Computed values

KV4O5 (P1, no. 1) by r2SCAN+U → calculated minimum direct band gap 0.60 eV
Sr2PoBr2 (P-3m1, no. 164) by DFT-HSE06 → calculated minimum direct band gap 3.29 eV
Hg5S3 (C2, no. 5) by HSE06+D3 → calculated minimum direct band gap 1.70 eV, calculated band-gap energy (incl. SOC) 0.85 eV, mass density 9.56 g cm⁻³, formation energy ΔEcp relative to the most competing phases 48 meV/atom
BaWO4 (I-42m, no. 121) by DFT-HSE06 → calculated minimum direct band gap 6.31 eV
CuSi2P3 (Cc, no. 9) by DFT-r2SCAN → calculated minimum direct band gap 0.53 eV
NaCrSe2 (R-3m) by DFT-HSE06 → calculated minimum direct band gap 2.06 eV
Co2O(PO4) (P1, no. 1) by r2SCAN+U → calculated minimum direct band gap 1.37 eV
Sr2ZrGeO6 (P4/mbm) by DFT-HSE06 → calculated minimum direct band gap 3.99 eV
LiCuS (Pnma) by r2SCANh → calculated minimum direct band gap 2.13 eV, mass density 4.16 g cm⁻³
KVSe2 (Immm, no. 71) by r2SCAN+rVV10 → calculated minimum direct band gap 0.55 eV
CoThI6 (R-3, no. 148) by r2SCAN+U+rVV10 → calculated minimum direct band gap 1.98 eV
NaLaTi2O6 (I-42m, no. 121) by DFT-HSE06 → calculated minimum direct band gap 3.61 eV, mass density 5.15 g cm⁻³
wurtzite GaAs (P63mc, no. 186) by DFT-HSE06 → calculated minimum direct band gap 1.35 eV [experiment: GaAs (cubic, F-43m): band gap 1.42 eV (direct)]
In3SbSeS2 (Pmm2, no. 25) by DFT-HSE06 → calculated minimum direct band gap 0.93 eV
Ba3WO6 (C2/m) by PBE0 → calculated minimum direct band gap 5.23 eV, mass density 6.81 g cm⁻³
CsTlF3 (Fm-3m, no. 225) by DFT-HSE06 → calculated minimum direct band gap 3.75 eV